Computed values

According to r2SCAN, Fe diffusing by the vacancy mechanism in dimolybdenum carbide (Pbcn, orthorhombic) (on the Mo site, paired with a V_Mo, axes a < c < b) has a Bader atomic charge of iron in the transition-state configuration of 0.68 e, a local magnetic moment on Fe in the transition state of 2.76 μB, a saddle-point relaxation volume of -4.7 Å^3 and a shortest Fe–C separation in the transition-state geometry of 2.03 Å.
At the r2SCAN level, an extra Fe atom in hydrogenated amorphous silicon nitride (SiN:H) with 20% H (charge -1, mean over cells' lowest sites) (remark: the glass is a bond-switching model) shows a Bader partial charge of iron of 0.52 e and a total spin moment M_tot of 2 μB.